Simulation summary

HISS run on near-interfacial (V_O + N) defect in the a-Al₂O₃/bixbyite In₂O₃(001) heterostructure, 2.4 Å into the bixbyite In2O3 from interface 1 (remark: one site in one model; a metastable level in HSE06; the defect moves or rebonds away from this site; includes a wider rearrangement of the stack; an unsure charge correction; the same calculation in HSE06 missed its lab check) finished: +4/+3 thermodynamic transition level with respect to the VBM of bixbyite In₂O₃ = 2.72 eV